Al2GeTe (P-3m1)
functional: DFT-HSE06
calculated bandgap: 0.58 eV

Na₂ZrO₃ (#12), spin-restricted
functional: DFT-r2SCAN
average volume per atom: 12.4 Å3/atom

Mg3V2O8 (Cmce), Cr on V's site
functional: r²SCAN, against HSE06's band edges
depth of the donor charge transition level from the CBM: 2.39 eV
acceptor charge transition level referenced to the VBM: 3.45 eV
ionisation energy of the defect's deepest level with respect to the closer band edge: 2.39 eV
defect-related photoluminescence (PL) peak energy: 1.53 eV
classical energy barrier to non-radiative capture at the defect: 0.57 eV

Ba₂VO(PO₄)₂ (#15), neutral vacancy on the vanadium sublattice (v_V)
functional: r²SCAN+U
vacancy-induced change in total magnetic moment: -5 μ_B

Ag₃AsSe₄ (#121)
functional: DFT-r2SCAN
net spin moment: 0.00 μ_B/atom

Rb₂BaOsO₆ (#12)
functional: DFT-r2SCAN
net spin moment: 0.00 μ_B/atom

Sr₂Ti₃O₈ (#12)
functional: DFT-r2SCAN
density: 4.29 g/cm³
decomposition energy (negative if stable): 46 meV/atom
cohesive energy Ec: 6.48 eV atom⁻¹

YZr₂N₃ (#164)
functional: r²SCAN+rVV10
average volume per atom: 12.7 Å3/atom

D022 NbGa₃
functional: DFT-r2SCAN
calculated bandgap: 0.00 eV

MgCoAl₂ (010) (#63)
functional: DFT-r2SCAN
remark: on (010), N next to Al and Mg, H to Co
energy of dissociatively adsorbed NH₃ with adjacent fragments, using the r²SCAN functional: -1.52 eV

Li₂Ni₃AlO₆ (#5)
functional: DFT-HSE06
calculated min. direct gap: 2.17 eV

Ba₂₄YSc₂₃O₆₀ (#6)
functional: DFT-r2SCAN
enthalpy of formation: -3.42 eV atom⁻¹

MoRu₄Al₃ (#139)
functional: DFT-r2SCAN
density: 8.84 g/cm³
decomposition energy (negative if stable): -31 meV/atom
cohesive energy Ec: 5.83 eV atom⁻¹
N(EF): 0.31 per eV per atom

Pb₃TiO₅ (#11), neutral vacancy on the O sublattice (VO), at the O-rich extreme
functional: DFT-r2SCAN
formation energy: 3.68 eV

Ti2Si2O7 (C2/m)
functional: DFT-r2SCAN
modulus of rigidity: 75 GPa
Young modulus: 197 GPa

CaZrGe₂O₇ (#5)
functional: DFT-r2SCAN
average volume per atom: 13.4 Å3/atom

Ta₅Mo (102) (#123)
functional: DFT (LDA)
E_vac − EF: 4.64 eV

DyTiSbO₆ (#149)
functional: DFT-r2SCAN
density: 6.33 g/cm³
decomposition energy (negative if stable): 24 meV/atom

Si₃As₄ (#121)
functional: DFT-r2SCAN
modulus of rigidity: 44 GPa
Young modulus: 106 GPa

β-SbBr₃ (011)
functional: r²SCAN+rVV10
surface energy γ: 0.17 J m⁻²

RbSH (#87)
functional: r²SCAN+rVV10
net spin moment: 0.00 μ_B/atom

luzonite-type In₃GaAs₄ (#215)
functional: DFT-HSE06
enthalpy of formation: -0.36 eV atom⁻¹

Na₃MoO₄ (#2)
functional: r²SCAN+U
average volume per atom: 12.0 Å3/atom

V₂Mo₂O₁₁ (10-11) (#166)
functional: r²SCAN+U
surface energy γ: 0.06 J m⁻²